a free-standing (110) film of 6 cation layers cut from tetragonal (P42/nmc) HfO2 (indexed on a 3.6 × 3.6 × 5.2 Å cell, at +3% biaxial strain, bare, held to its symmetry) was studied in r2SCAN+rVV10 (remark: not checked against measurements; keeps its phase only while its symmetry is held), where its surface stress f along the 5.19 Å cell axis (f > 0 for tension) equals 3.59 N/m, its diagonal component of the surface stress tensor perpendicular to the 5.19 Å lattice vector (tension taken as positive) equals 7.08 N/m and its magnitude of the surface stress f<sub>xy</sub> (x along the 5.19 Å cell edge) equals 0.01 N/m.